DFT results

hydroxyl-covered wurtzite-type ZnO(0001) bearing 5.6 bridge-bonded OH groups per square nanometer, surface O atom (bonded to H and Zn; accepting 2 H bonds from O; 0.6 Å above the adsorbate-free surface's top heavy atom) beside intact adsorbed H2O, coverage 0.92 per nm² by r2SCAN+rVV10 (remark: the slab has an unscreened polarization field; a bond of the surface opens) → interatomic distance between bonded O and H atoms 0.96 Å, interatomic distance between bonded O and Zn atoms 1.95 Å, shortest H···acceptor distance among hydrogen bonds accepted from O 1.60 Å
hydroxylated hexagonal La2O3(0001), with 10.0 OH per nm², surface O atom (bonded to H and 3 La, and to Al of the adsorbate; 0.1 Å above the adsorbate-free surface's top heavy atom) beside the adsorbed product of the step O-H* + O-AlMeCl* → (O)2AlCl* + CH4 (earlier: AlMe2Cl monomer binds at O-H and loses Me as CH4), coverage 0.83 per nm² by r2SCAN+rVV10 (remark: one of several forms of this termination; the surface is metastable, as it has a lower form; the product may have lower forms) → interatomic distance between bonded O and H atoms 0.96 Å, smallest bonded O–La distance 2.95 Å, O-La bond length (max) 3.10 Å, d(O–Al_ads) 1.84 Å
(2×1)-reconstructed Ge(100) surface with one Ge–OH and one Ge–H per dimer, all Ge–OH on the same side of the row, surface O atom (bonded to H and Ge, and to Zr of the adsorbate; 0.1 Å above the adsorbate-free surface's top heavy atom) beside reacted ZrCl4 (split into Cl3HOZr (with OH from the slab, on O) and Cl (on Ge)), coverage 0.78 per nm² by r2SCAN+rVV10 (remark: other products may be lower) → interatomic distance between bonded O and H atoms 0.97 Å, interatomic distance between bonded O and Ge atoms 1.87 Å, d(O–Zr_ads) 2.27 Å
hydroxylated β-Ga2O3(010), with 5.8 terminal OH and 5.8 bridging OH per nm², surface O atom (bonded to H and Ga, and to Si of the adsorbate; donating an H bond to Cl; 0.2 Å below the adsorbate-free surface's top heavy atom) beside reacted SiMe3Cl (split into C3H9Si (on O) and Cl (on Ga)), coverage 0.73 per nm² by r2SCAN+rVV10 (remark: other products may be lower) → interatomic distance between bonded O and H atoms 0.98 Å, interatomic distance between bonded O and Ga atoms 2.01 Å, d(O–Si_ads) 1.72 Å, H···Cl distance as donor D in D–H···Cl 2.21 Å
(0001) surface of α-quartz (SiO2) with 9.7 geminal silanol groups per nm², O atom (in a molecule with no bond to the surface; bonded to H and C; accepting an H bond from O, donating an H bond to O) of intact adsorbed iPrOH, coverage 0.70 per nm² by r2SCAN+rVV10 → interatomic distance between bonded O and H atoms 0.98 Å, interatomic distance between bonded O and C atoms 1.45 Å, hydrogen-bond distance to the H of the donor O–H group 1.54 Å, H···O distance as donor D in D–H···O 1.82 Å, Δz above the uppermost heavy atom of the adsorbate-free surface 1.8 Å
clean m-HfO2(-111), O atom (bonded to H and C, and to Hf of the surface; donating an H bond to O) of intact adsorbed EtCOOH, coverage 0.76 per nm² by r2SCAN+rVV10 (remark: at best metastable, as a reacted form is lower; a bond of the surface opens) → interatomic distance between bonded O and H atoms 0.99 Å, interatomic distance between bonded O and C atoms 1.50 Å, O–Hf(surf) bond length 2.21 Å, H···O distance as donor D in D–H···O 1.83 Å, Δz above the uppermost heavy atom of the adsorbate-free surface 0.7 Å
hydroxylated (001) surface of anatase TiO2 with 4.7 terminal OH groups per nm², surface O atom (bonded to 2 H and Ti; donating 2 H bonds to Cl; 0.4 Å above the adsorbate-free surface's top heavy atom) beside intact adsorbed TiCl4, coverage 0.78 per nm² by r2SCAN+rVV10 (remark: the real surface's full reconstruction is left out; a bond of the surface opens) → interatomic distance between bonded O and H atoms 0.97 Å, interatomic distance between bonded O and Ti atoms 2.13 Å, shortest H···acceptor distance for H-bonds donated to Cl 2.51 Å
hydroxylated α-Al2O3(0001), with 15.3 bridging OH per nm², O atom (in a molecule with no bond to the surface; bonded to H and O; accepting an H bond from O, donating an H bond to O) of intact adsorbed H2O2, coverage 0.73 per nm² by r2SCAN+rVV10 → interatomic distance between bonded O and H atoms 1.01 Å, r(O-O) 1.45 Å, hydrogen-bond distance to the H of the donor O–H group 2.05 Å, H···O distance as donor D in D–H···O 1.58 Å, Δz above the uppermost heavy atom of the adsorbate-free surface 2.4 Å
clean bixbyite In2O3(111) surface, O atom (bonded to H and C, and to In of the surface; donating an H bond to O) of intact adsorbed EtOH, coverage 0.56 per nm² by r2SCAN+rVV10 → interatomic distance between bonded O and H atoms 1.00 Å, interatomic distance between bonded O and C atoms 1.44 Å, O–In(surf) bond length 2.36 Å, H···O distance as donor D in D–H···O 1.73 Å, Δz above the uppermost heavy atom of the adsorbate-free surface 1.0 Å
bare Cu(100) surface, O atom (in OH; bonded to H, and to 4 Cu of the surface; one of 2 alike) of reacted H2O2 (split into 2 × OH (on Cu)), coverage 0.99 per nm² by r2SCAN+rVV10 (remark: other products may be lower) → interatomic distance between bonded O and H atoms 0.97 Å, closest O–Cu contact distance to the surface 2.12 Å, O-Cu bond length to surface (max) 2.15 Å, Δz above the uppermost heavy atom of the adsorbate-free surface 1.2 Å